Relaxed structures from a DFT study of CH3CHOH adsorbed on Rh(111) precovered with 1.9 (Cp) per nm²

They can include metastable forms and reference structures, such as a clean host or a free molecule. Learned potentials proposed many of the starting structures, and made any amorphous part.

A slab (C17H20ORh100), relaxed in rev-vdW-DF2 with the first 50 atoms held:
138
Lattice="13.4753 0 0 -6.7377 11.67 0 0 0 25" pbc="T T F"
Rh 0 1.556 6
Rh 2.695 1.556 6
Rh 5.39 1.556 6
Rh 8.085 1.556 6
Rh 10.78 1.556 6
Rh -1.347 3.89 6
Rh 1.348 3.89 6
Rh 4.043 3.89 6
Rh 6.738 3.89 6
Rh 9.433 3.89 6
Rh -2.695 6.224 6
Rh 0 6.224 6
Rh 2.695 6.224 6
Rh 5.39 6.224 6
Rh 8.085 6.224 6
Rh -4.043 8.558 6
Rh -1.347 8.558 6
Rh 1.348 8.558 6
Rh 4.043 8.558 6
Rh 6.738 8.558 6
Rh -5.39 10.892 6
Rh -2.695 10.892 6
Rh 0 10.892 6
Rh 2.695 10.892 6
Rh 5.39 10.892 6
Rh 1.348 0.778 8.2
Rh 4.043 0.778 8.2
Rh 6.738 0.778 8.2
Rh 9.433 0.778 8.2
Rh 12.128 0.778 8.2
Rh 0 3.112 8.2
Rh 2.695 3.112 8.2
Rh 5.39 3.112 8.2
Rh 8.085 3.112 8.2
Rh 10.78 3.112 8.2
Rh -1.347 5.446 8.2
Rh 1.348 5.446 8.2
Rh 4.043 5.446 8.2
Rh 6.738 5.446 8.2
Rh 9.433 5.446 8.2
Rh -2.695 7.78 8.2
Rh 0 7.78 8.2
Rh 2.695 7.78 8.2
Rh 5.39 7.78 8.2
Rh 8.085 7.78 8.2
Rh -4.043 10.114 8.2
Rh -1.347 10.114 8.2
Rh 1.348 10.114 8.2
Rh 4.043 10.114 8.2
Rh 6.738 10.114 8.2
Rh 1.347 2.336 10.343
Rh -2.698 9.335 10.35
Rh 0.005 0.001 10.356
Rh 5.399 0 10.381
Rh 4.048 2.339 10.382
Rh 6.739 2.333 10.382
Rh 9.423 2.33 10.363
Rh 12.117 2.345 10.383
Rh -2.693 4.668 10.38
Rh -0.01 4.673 10.374
Rh 2.706 4.658 10.369
Rh 5.388 4.665 10.374
Rh 8.077 4.658 10.365
Rh -1.351 6.996 10.375
Rh 1.346 7.004 10.372
Rh 4.051 6.995 10.369
Rh 6.727 6.991 10.368
Rh 9.437 6.99 10.383
Rh -5.392 9.34 10.365
Rh -0.005 9.349 10.373
Rh 2.693 9.344 10.374
Rh 5.39 9.339 10.354
Rh -4.049 11.667 10.366
Rh 1.35 11.668 10.374
Rh 4.046 11.659 10.404
Rh 2.671 1.54 12.517
Rh 5.353 1.533 12.503
Rh 0.004 1.568 12.503
Rh 10.792 1.563 12.505
Rh 1.355 3.868 12.503
Rh 9.406 3.877 12.515
Rh 2.669 6.236 12.499
Rh 8.088 6.244 12.502
Rh 1.341 8.532 12.503
Rh 6.736 8.545 12.499
Rh -4.055 8.575 12.524
Rh -1.373 8.58 12.515
Rh 4.054 8.559 12.51
Rh -2.733 10.875 12.529
Rh 8.092 1.56 12.602
Rh 6.741 3.891 12.597
Rh 0.004 6.233 12.594
Rh 5.403 10.893 12.56
Rh -1.35 3.869 12.71
Rh 4.021 3.87 12.703
Rh -2.722 6.243 12.709
Rh 5.386 6.239 12.706
Rh -5.423 10.893 12.703
Rh -0.03 10.883 12.708
Rh 2.701 10.876 12.691
C 8.12 0.973 14.639
C 6.242 4.178 14.636
C -0.499 5.953 14.636
C 6.924 0.103 14.702
C 9.287 0.065 14.695
C 4.884 3.591 14.695
C -2.077 4.178 14.736
C -0.673 4.487 14.701
C 3.913 4.651 14.729
C -2.82 5.456 14.734
C 6.051 5.644 14.701
C 4.643 5.935 14.732
C -1.86 6.525 14.703
H 5.931 9.664 14.65
C 0.606 10.397 14.73
C 2.083 10.375 14.722
C -5.981 10.895 14.704
O 6.059 10.634 14.799
H 0.437 1.341 15.044
H 10.266 0.377 15.065
H 5.964 0.451 15.087
H 4.696 2.585 15.076
H 0.108 3.822 15.075
H 2.906 4.554 15.138
H 9.649 5.545 15.146
H 6.824 6.316 15.078
H 4.208 6.85 15.135
H -2.057 7.533 15.075
H 2.656 9.535 15.118
H 0.013 9.579 15.143
H -5.444 10.034 15.138
H 8.144 1.908 15.211
H 10.979 3.26 15.152
H 7.057 3.721 15.21
H 0.324 6.431 15.18
H 2.085 0.766 15.41
C 1.019 0.501 15.468
H 0.729 0.384 16.529

A slab (C17H20ORh100), relaxed in rev-vdW-DF2 with the first 50 atoms held:
138
Lattice="13.4753 0 0 -6.7377 11.67 0 0 0 25" pbc="T T F"
Rh 0 1.556 6
Rh 2.695 1.556 6
Rh 5.39 1.556 6
Rh 8.085 1.556 6
Rh 10.78 1.556 6
Rh -1.347 3.89 6
Rh 1.348 3.89 6
Rh 4.043 3.89 6
Rh 6.738 3.89 6
Rh 9.433 3.89 6
Rh -2.695 6.224 6
Rh 0 6.224 6
Rh 2.695 6.224 6
Rh 5.39 6.224 6
Rh 8.085 6.224 6
Rh -4.043 8.558 6
Rh -1.347 8.558 6
Rh 1.348 8.558 6
Rh 4.043 8.558 6
Rh 6.738 8.558 6
Rh -5.39 10.892 6
Rh -2.695 10.892 6
Rh 0 10.892 6
Rh 2.695 10.892 6
Rh 5.39 10.892 6
Rh 1.348 0.778 8.2
Rh 4.043 0.778 8.2
Rh 6.738 0.778 8.2
Rh 9.433 0.778 8.2
Rh 12.128 0.778 8.2
Rh 0 3.112 8.2
Rh 2.695 3.112 8.2
Rh 5.39 3.112 8.2
Rh 8.085 3.112 8.2
Rh 10.78 3.112 8.2
Rh -1.347 5.446 8.2
Rh 1.348 5.446 8.2
Rh 4.043 5.446 8.2
Rh 6.738 5.446 8.2
Rh 9.433 5.446 8.2
Rh -2.695 7.78 8.2
Rh 0 7.78 8.2
Rh 2.695 7.78 8.2
Rh 5.39 7.78 8.2
Rh 8.085 7.78 8.2
Rh -4.043 10.114 8.2
Rh -1.347 10.114 8.2
Rh 1.348 10.114 8.2
Rh 4.043 10.114 8.2
Rh 6.738 10.114 8.2
Rh 1.349 7.002 10.347
Rh 6.739 6.996 10.337
Rh 2.704 -0.001 10.361
Rh 5.385 0.003 10.383
Rh 8.077 0.009 10.376
Rh 13.47 0.004 10.41
Rh -1.339 2.334 10.373
Rh 1.342 2.336 10.383
Rh 4.049 2.328 10.364
Rh 6.738 2.333 10.373
Rh 9.423 2.325 10.373
Rh -2.696 4.67 10.369
Rh 0.004 4.661 10.373
Rh 2.689 4.659 10.389
Rh 5.399 4.662 10.374
Rh 8.078 4.663 10.373
Rh -4.041 7.012 10.374
Rh -1.344 7.015 10.373
Rh 4.043 7.006 10.367
Rh -5.375 9.333 10.373
Rh -2.691 9.337 10.374
Rh -0.01 9.34 10.382
Rh 2.705 9.331 10.363
Rh 5.393 9.332 10.361
Rh 4.051 11.667 10.356
Rh 2.718 1.545 12.509
Rh 10.765 1.54 12.505
Rh 4.037 3.917 12.503
Rh 9.457 3.905 12.501
Rh -2.692 6.198 12.501
Rh 0.021 6.248 12.51
Rh 2.707 6.249 12.529
Rh 5.395 6.247 12.516
Rh 8.069 6.236 12.515
Rh 1.366 8.544 12.523
Rh 6.748 8.53 12.503
Rh -5.403 10.883 12.503
Rh 0.027 10.879 12.501
Rh 2.69 10.893 12.502
Rh 5.38 1.567 12.606
Rh -1.355 3.896 12.594
Rh -2.702 10.898 12.608
Rh 5.376 10.871 12.567
Rh 0.005 1.535 12.7
Rh 8.094 1.551 12.702
Rh 1.373 3.913 12.709
Rh 6.738 3.922 12.701
Rh -4.056 8.544 12.712
Rh -1.324 8.552 12.701
Rh 4.046 8.575 12.688
C 5.88 1.872 14.642
C -0.865 3.589 14.634
C -2.686 10.31 14.644
C 7.238 1.284 14.701
C 0.736 1.837 14.726
C -0.672 2.124 14.696
C 8.209 2.345 14.727
C 1.464 3.124 14.732
C 6.071 3.337 14.701
C 7.478 3.629 14.727
C 0.489 4.18 14.702
C -3.42 8.048 14.734
C -1.943 8.052 14.727
C 4.233 9.106 14.683
C -3.863 9.416 14.71
C -1.503 9.421 14.698
H 6.079 9.827 14.742
O 5.176 10.222 14.791
H 3.267 9.551 14.975
H 7.426 0.28 15.085
H 1.169 0.923 15.136
H 12.037 1.438 15.064
H 9.217 2.248 15.134
H 2.468 3.224 15.148
H 5.3 4.014 15.076
H 7.912 4.547 15.127
H 0.671 5.189 15.076
H -4 7.217 15.137
H -1.357 7.224 15.13
H -4.823 9.754 15.103
H -0.536 9.754 15.079
H 5.064 1.417 15.215
H -1.693 4.056 15.18
H -2.694 11.242 15.219
H 5.595 7.529 15.302
H 3.873 7.183 15.572
C 4.634 7.977 15.608
H 4.723 8.34 16.649

A slab (C17H20ORh100), relaxed in rev-vdW-DF2 with the first 50 atoms held:
138
Lattice="13.4753 0 0 -6.7377 11.67 0 0 0 25" pbc="T T F"
Rh 0 1.556 6
Rh 2.695 1.556 6
Rh 5.39 1.556 6
Rh 8.085 1.556 6
Rh 10.78 1.556 6
Rh -1.347 3.89 6
Rh 1.348 3.89 6
Rh 4.043 3.89 6
Rh 6.738 3.89 6
Rh 9.433 3.89 6
Rh -2.695 6.224 6
Rh 0 6.224 6
Rh 2.695 6.224 6
Rh 5.39 6.224 6
Rh 8.085 6.224 6
Rh -4.043 8.558 6
Rh -1.347 8.558 6
Rh 1.348 8.558 6
Rh 4.043 8.558 6
Rh 6.738 8.558 6
Rh -5.39 10.892 6
Rh -2.695 10.892 6
Rh 0 10.892 6
Rh 2.695 10.892 6
Rh 5.39 10.892 6
Rh 1.348 0.778 8.2
Rh 4.043 0.778 8.2
Rh 6.738 0.778 8.2
Rh 9.433 0.778 8.2
Rh 12.128 0.778 8.2
Rh 0 3.112 8.2
Rh 2.695 3.112 8.2
Rh 5.39 3.112 8.2
Rh 8.085 3.112 8.2
Rh 10.78 3.112 8.2
Rh -1.347 5.446 8.2
Rh 1.348 5.446 8.2
Rh 4.043 5.446 8.2
Rh 6.738 5.446 8.2
Rh 9.433 5.446 8.2
Rh -2.695 7.78 8.2
Rh 0 7.78 8.2
Rh 2.695 7.78 8.2
Rh 5.39 7.78 8.2
Rh 8.085 7.78 8.2
Rh -4.043 10.114 8.2
Rh -1.347 10.114 8.2
Rh 1.348 10.114 8.2
Rh 4.043 10.114 8.2
Rh 6.738 10.114 8.2
Rh -4.041 7.002 10.347
Rh 2.692 0.008 10.386
Rh 5.395 0.003 10.379
Rh -1.341 2.341 10.364
Rh 1.358 2.321 10.364
Rh 4.04 2.336 10.374
Rh 6.726 2.327 10.363
Rh 9.432 2.325 10.355
Rh -2.68 4.667 10.362
Rh 0.001 4.667 10.374
Rh 2.707 4.671 10.372
Rh 5.375 4.671 10.381
Rh 8.08 4.664 10.356
Rh -1.344 7.017 10.371
Rh 1.347 7.013 10.382
Rh 4.042 7.014 10.362
Rh 6.734 7.016 10.373
Rh -2.683 9.339 10.372
Rh 0.003 9.336 10.377
Rh 2.692 9.326 10.394
Rh 5.39 9.335 10.374
Rh 8.078 9.335 10.373
Rh 1.345 11.658 10.368
Rh 4.051 11.656 10.38
Rh 6.723 11.663 10.371
Rh -0.014 1.571 12.51
Rh 8.088 1.568 12.521
Rh 10.776 1.576 12.518
Rh 1.329 3.896 12.496
Rh 6.77 3.908 12.511
Rh 9.43 3.885 12.518
Rh -2.712 6.213 12.512
Rh -0.009 6.198 12.509
Rh 2.704 6.23 12.516
Rh 5.395 6.211 12.51
Rh 8.1 6.216 12.517
Rh -4.044 8.529 12.511
Rh -5.383 10.9 12.508
Rh -2.727 10.874 12.5
Rh 2.698 10.928 12.502
Rh 5.403 1.566 12.592
Rh 4.048 8.546 12.604
Rh 0.002 10.907 12.596
Rh 2.681 1.55 12.709
Rh -1.367 3.894 12.701
Rh 4.045 3.916 12.702
Rh -1.375 8.55 12.696
Rh 6.758 8.541 12.692
Rh 1.35 8.551 12.702
Rh 5.39 10.912 12.707
C 4.918 1.856 14.633
C 4.569 8.833 14.644
C -0.04 10.338 14.635
C 3.556 1.279 14.7
C 2.593 2.347 14.739
C 4.74 3.321 14.696
C 3.336 3.625 14.739
H 0.503 4.754 14.667
C -0.769 8.079 14.732
C 0.708 8.086 14.734
C 5.928 8.252 14.698
C 6.896 9.313 14.724
C -1.216 9.444 14.694
C 1.141 9.455 14.696
C 4.756 10.302 14.706
C 6.164 10.596 14.728
C -1.248 3.911 14.794
H -0.868 2.884 14.979
H 3.364 0.276 15.086
H 5.523 3.985 15.064
H -1.335 7.237 15.131
H 6.117 7.243 15.069
H 7.909 9.215 15.117
H -2.188 9.773 15.066
H 2.095 9.807 15.085
H 3.996 10.982 15.096
H 6.594 11.512 15.135
H 5.736 1.4 15.199
H 1.591 2.259 15.162
H 2.92 4.543 15.157
O -0.301 4.874 15.23
H 1.286 7.261 15.152
H 3.765 8.354 15.213
H -0.031 11.275 15.201
H 10.183 3.402 15.261
H -2.956 5.153 15.28
C 10.933 4.162 15.528
H -2.37 4.123 16.621

A slab (C17H20ORh100), relaxed in rev-vdW-DF2 with the first 50 atoms held:
138
Lattice="13.4753 0 0 -6.7377 11.67 0 0 0 25" pbc="T T F"
Rh 0 1.556 6
Rh 2.695 1.556 6
Rh 5.39 1.556 6
Rh 8.085 1.556 6
Rh 10.78 1.556 6
Rh -1.347 3.89 6
Rh 1.348 3.89 6
Rh 4.043 3.89 6
Rh 6.738 3.89 6
Rh 9.433 3.89 6
Rh -2.695 6.224 6
Rh 0 6.224 6
Rh 2.695 6.224 6
Rh 5.39 6.224 6
Rh 8.085 6.224 6
Rh -4.043 8.558 6
Rh -1.347 8.558 6
Rh 1.348 8.558 6
Rh 4.043 8.558 6
Rh 6.738 8.558 6
Rh -5.39 10.892 6
Rh -2.695 10.892 6
Rh 0 10.892 6
Rh 2.695 10.892 6
Rh 5.39 10.892 6
Rh 1.348 0.778 8.2
Rh 4.043 0.778 8.2
Rh 6.738 0.778 8.2
Rh 9.433 0.778 8.2
Rh 12.128 0.778 8.2
Rh 0 3.112 8.2
Rh 2.695 3.112 8.2
Rh 5.39 3.112 8.2
Rh 8.085 3.112 8.2
Rh 10.78 3.112 8.2
Rh -1.347 5.446 8.2
Rh 1.348 5.446 8.2
Rh 4.043 5.446 8.2
Rh 6.738 5.446 8.2
Rh 9.433 5.446 8.2
Rh -2.695 7.78 8.2
Rh 0 7.78 8.2
Rh 2.695 7.78 8.2
Rh 5.39 7.78 8.2
Rh 8.085 7.78 8.2
Rh -4.043 10.114 8.2
Rh -1.347 10.114 8.2
Rh 1.348 10.114 8.2
Rh 4.043 10.114 8.2
Rh 6.738 10.114 8.2
Rh 5.388 0.001 10.346
Rh 8.084 4.669 10.348
Rh 0.001 0 10.371
Rh 8.087 0.005 10.362
Rh -1.345 2.34 10.366
Rh 1.34 2.338 10.367
Rh 4.038 2.339 10.366
Rh 6.749 2.332 10.361
Rh 9.434 2.328 10.368
Rh -2.691 4.686 10.371
Rh 0.001 4.681 10.366
Rh 2.699 4.673 10.373
Rh 5.388 4.672 10.384
Rh -4.034 7 10.37
Rh -1.346 7.005 10.377
Rh 1.353 6.99 10.399
Rh 4.045 6.995 10.382
Rh 6.724 7.005 10.386
Rh -5.387 9.345 10.378
Rh -2.685 9.328 10.364
Rh -0.01 9.327 10.378
Rh 2.691 9.33 10.356
Rh 5.387 9.351 10.373
Rh -4.055 11.664 10.377
Rh 4.053 11.667 10.37
Rh 2.716 1.572 12.509
Rh 5.383 1.552 12.505
Rh 10.747 1.565 12.508
Rh -1.358 3.872 12.51
Rh 1.324 3.883 12.515
Rh 6.762 3.876 12.522
Rh 9.429 3.891 12.505
Rh 8.083 6.215 12.513
Rh 6.745 8.543 12.504
Rh -4.053 8.571 12.499
Rh 1.361 8.594 12.508
Rh 4.024 8.594 12.515
Rh -2.684 10.907 12.508
Rh -0.003 10.914 12.517
Rh 2.682 10.903 12.517
Rh 0 1.582 12.601
Rh 4.043 3.875 12.585
Rh -0.009 6.224 12.603
Rh 8.063 1.563 12.704
Rh -2.715 6.214 12.706
Rh 2.684 6.23 12.697
Rh 5.412 6.238 12.708
Rh -1.345 8.588 12.695
Rh -5.378 10.898 12.702
Rh 5.373 10.899 12.7
C 0.024 1.03 14.637
C 4.079 4.421 14.631
C -0.51 6.544 14.64
C 1.188 0.118 14.7
C 12.303 0.166 14.696
H 8.429 3.66 14.714
C 2.88 5.275 14.69
C 5.235 5.335 14.703
C -1.869 5.963 14.705
C 3.28 6.655 14.735
C 4.759 6.688 14.737
C -2.836 7.026 14.728
C -0.695 8.012 14.695
C -2.102 8.308 14.723
C -6.019 10.429 14.735
C 5.978 10.46 14.734
C 7.934 1.768 14.782
H 1.922 4.891 15.044
H 2.161 0.44 15.075
H 11.341 0.525 15.065
H 5.863 1.224 15.124
H 8.954 1.457 15.08
O 7.711 3.127 15.138
H -2.054 4.958 15.088
H 6.204 5.006 15.077
H -3.847 6.933 15.128
H 0.077 8.684 15.075
H -2.53 9.231 15.119
H -5.455 9.588 15.143
H 0.042 1.979 15.185
H 4.103 3.463 15.163
H 0.291 6.089 15.232
H 2.678 7.463 15.156
H 5.325 7.518 15.16
H 5.374 9.658 15.158
H 0.282 11.541 15.251
C 6.874 0.94 15.467
H 6.92 1.094 16.562
